Within r2SCAN meta-GGA, the (1 0 0) surface of BaSi2O5 [Pnma] is found to have an ionization energy of 5.02 eV.

Within r2SCAN meta-GGA, the (110) surface of NaAlTe2 [I4/mcm] is found to have an ionization energy of 4.15 eV.